DFT results

1. ordered Si0.5Sn0.5 [#225]: DFT-PBEsol electronic density of states near the Fermi level (within about 0.2 eV) 0.529 states/eV per atom
2. Ta [Fm-3m]: revPBE electronic density of states near the Fermi level (within about 0.2 eV) 1.184 states/eV per atom, mean carrier speed at the Fermi energy 5.736 10⁵ m/s
3. FeNiB (iron nickel boride) [#46]: WC electronic density of states near the Fermi level (within about 0.2 eV) 0.786 states/eV per atom, spin polarization around the Fermi energy -33.29 %, maximum site-projected spin moment 1.783 μB
4. rock-salt YSb: DFT-PBE electronic density of states near the Fermi level (within about 0.2 eV) 0.142 states/eV per atom